Calculated properties

- orthorhombic NbMo2WSe8 in #25, (010) biaxial strain, ε = +0.75%: rVV10 V/N 22 Å³/atom
- orthorhombic RbSrBi in #44: PBEsol E_f -0.5 eV per atom
- gamma-stannous fluoride, (001) biaxial strain, ε = -1%: PBEsol length of lattice vector a 5.000 Å, c-axis lattice parameter 8.229 Å, ρ 5.059 g cm⁻³, average nearest-neighbor distance ⟨dNN⟩ 2.128 Å, d_min(Sn–first shell) 2.128 Å, longest Sn bond length in the first coordination shell 2.316 Å; vs observed: unstrained SnF2 (monoclinic, C2/c): density 4.78 g/cm³ (292 K)
- orthorhombic Sc3Co2Ge2Si in #63: PBE V/N 16 Å³/atom
- KLiCu2Te2 in P-3m1: PET-OMAD-S (machine-learned potential) V/N 23 Å³/atom
- tetragonal LuScO2Br2 in #99: r2SCAN+rVV10 computed minimum direct energy gap 4.309 eV
- orthorhombic SnSiS2F2 in #31: HSE06@PBE computed minimum direct energy gap 2.552 eV
- AgAuO in P4/mmm: revPBE density of states within about 0.2 eV of the Fermi energy 0.247 states/eV per atom, avg. Fermi velocity vF 7.099 10⁵ m/s
- Bi2GaInS6 in P-6m2: PBE E_f -0.4 eV per atom
- trigonal Al6P5N in #157: PBE (remark: doubtful: it includes the strain energy of another functional's geometry) E_f -0.7 eV per atom
- rhombohedral Cd5S2SeTe2 in #160, (0001) biaxial strain, ε = +2%: PBEsol V/N 30 Å³/atom
- trigonal TiSiC2 in #156, (0001) biaxial strain, ε = +1%: PBEsol E_strain 2.557 meV per atom, avg. in-plane stress (+ = tension) 3.654 GPa